Calculated properties

B3LYP-D4/C-PCM predicts that the aqueous intermediate for Si-O bond scission in the low-k SiCOH cluster model Si(CH₃)(OH)₂-OSiH₃ by HF₂⁻ (4 further explicit waters, etchant at 1 mol/L, associative path; at this point: adduct) has a Si–O distance to the leaving group of 1.747 Å, an interatomic distance between Si and F in the new bond of 1.838 Å and a ∠(new ligand–central atom–leaving group) of 174 degrees.

B3LYP-D4/C-PCM predicts that the first intermediate in the aqueous cleavage of the Si-O bond of SiF3-OSn(OH)3 (a cluster model of a silicate of Sn) by HF2⁻ (3 further explicit waters, etchant at 1 mol/L, associative path; at this point: adduct) has a Si–O distance to the leaving group of 1.616 Å.

B3LYP-D4/C-PCM predicts that the second intermediate in the aqueous cleavage of the Si-O bond of SiF3-OSi(OH)3 (a cluster model of SiO2) by F⁻ (1 further explicit water, etchant at 1 mol/L, associative path; at this point: adduct) has a Si–O distance to the leaving group of 1.733 Å.

B3LYP-D4/C-PCM gives the second transition state in the aqueous cleavage of the Si-O bond of Si(CH₃)(OH)₂-OSi(OH)₃ (a low-k organosilicate cluster model) by H₂F₃⁻ (3 further explicit waters, etchant at 1 mol/L, associative path; at this point: H transfer) a Si–O distance to the leaving group of 1.920 Å and an imaginary-mode frequency νi (magnitude) of 168 cm-1.

B3LYP-D4/C-PCM predicts that the seventh intermediate in the aqueous cleavage of the Si-O bond of Si(NH2)2(OH)-OSiH3 (a cluster model of silicon oxynitride) by H3PO4 with H3O⁺ (3 further explicit waters, etchant at 1 mol/L, its parts already together, associative path; at this point: adduct) has a Si–O distance to the leaving group of 1.877 Å.

B3LYP-D4/C-PCM gives the second transition state in the aqueous cleavage of the Si-O bond of Si(OH)2F-OSi(OH)3 (a cluster model of SiO2) by acid hydrolysis with H3O⁺ (6 further explicit waters, etchant at 1 mol/L, associative path; at this point: H transfer) a Si–O distance to the leaving group of 1.854 Å and an imaginary-mode frequency νi (magnitude) of 367 cm-1.

B3LYP-D4/C-PCM predicts that the first intermediate in the aqueous cleavage of the Si-O bond of Si(OH)3-OC2H5 (a cluster model of deposited SiO2) by water (helped by H3PO4) (3 further explicit waters, etchant at 1 mol/L, associative path; at this point: adduct) has a Si–O distance to the leaving group of 1.841 Å.

B3LYP-D4/C-PCM predicts that the first intermediate in the aqueous cleavage of the Si-O bond of SiF3-OTi(OH)3 (a cluster model of a silicate of Ti) by OH⁻ (3 further explicit waters, etchant at 1 mol/L, associative path; at this point: adduct) has a Si–O distance to the leaving group of 1.651 Å.

ωB97X-D3(BJ) predicts that the gas-phase conversion of SiF(OH)₃ to Si(OH)₄ via protonolysis by H₂O with release of HF has a d(Si–O) of the new bond in the first product of 1.64 Å, a Si–O Mayer bond order in the first product (new bond) of 1.25, a net atomic charge of Si in the first product by Hirshfeld partitioning of 0.57 e, an interatomic distance R(H-F) of the newly created bond in the second product of 0.93 Å and a second-product Mayer bond order for the newly created H–F bond of 0.97.

B3LYP-D4/C-PCM predicts that the second transition state in the aqueous cleavage of the Si-O bond of Si(CH3)F2-OSiH3 (a cluster model of a low-k organosilicate) by HF (3 further explicit waters, etchant at 1 mol/L, associative path; at this point: H transfer) has a Si–O distance to the leaving group of 1.865 Å and an imaginary-mode frequency νi (magnitude) of 530 cm-1.

ωB97X-D3(BJ) gives the gas-phase protolysis SiBr3OH + H2O → SiBr2(OH)2 + HBr a d(Si–O) of the new bond in the first product of 1.62 Å, a Si–O Mayer bond order in the first product (new bond) of 1.33, a net atomic charge of Si in the first product by Hirshfeld partitioning of 0.43 e, an interatomic distance R(H-Br) of the newly created bond in the second product of 1.42 Å and a second-product Mayer bond order for the newly created H–Br bond of 0.99.

B3LYP-D4/C-PCM gives the fourth transition state in the aqueous cleavage of the Si-O bond of SiF3-OSiH3 (a cluster model of SiO2) by NH2OH (by its O) (3 further explicit waters, etchant at 1 mol/L, associative path; at this point: 2 H transfers) a Si–O distance to the leaving group of 1.775 Å and an imaginary-mode frequency νi (magnitude) of 511 cm-1.